At the GLLB-SC level, C₆H₁₄F₂N₂O₁₀Sn₂ in P1̄, no. 2 (at 1 GPa) (remark: doubtful) shows a hole mass (harmonic mean over directions) of 2.550 m_e.

According to PET-MAD-S 1.6 (machine-learned potential), Se₃Sn₂Te₃Ti in Cm, no. 8 (remark: doubtful: it includes the strain energy of another functional's geometry) has a formation energy of -0.49 eV per atom.

According to LDA, CuTe₈V₄ in F4̄3m, no. 216 has a density of states within about 0.4 eV of the Fermi level of 0.699 states/eV per atom, a spin polarisation near the Fermi level of 30.37 % and a largest spin moment on one atom of 1.385 μB.

At the rev-vdW-DF2 level, S₂Se₅TeZr₄ in P3m1, no. 156 (+1.5% biaxial strain in the (0001) plane, other dimensions held) (remark: doubtful) shows a density of states within about 0.4 eV of the Fermi level of 0.249 states/eV per atom.

At the vdW-DF2 level, wurtz-stannite copper zinc germanium selenide shows a formation energy of -0.38 eV per atom.

According to PBEsol, Cu2MnCl4 in I-4 (remark: without LO-TO splitting) has a highest zone-center phonon of 301 cm⁻¹.

According to PBEsol, Ge₃N₈Si₃ in R3, no. 146 (+1.5% biaxial strain in the (0001) plane) has a strain normal to the (0001) plane of -0.706 %.

At the r2SCAN level, O₂Y in Fm3̄m, no. 225 shows a reflectance at 589 nm of 64.16 %, a refractive index at 589 nm of 0.390, an extinction coefficient at 589 nm of 1.556, a refractive index at 193 nm of 1.965 and an extinction coefficient at 193 nm of 0.002.

According to r2SCANh, Cd₅MgSTe₅ in Cm, no. 8 has a computed band gap of 0.49 eV.

At the PBEsol level, Fe₈NiRu in P3m1, no. 156 shows a magnetic moment of 0.07 μB per atom.

According to r2SCAN, AsNa₂SbZn₂ in P4̄m2, no. 115 has a lowest optical phonon at the zone centre (negative if imaginary) of 52.08 cm⁻¹.

According to MACE-MPA-0 (machine-learned potential), CoMoPd₂ in P4/mmm, no. 123 has a bulk modulus of 211 GPa.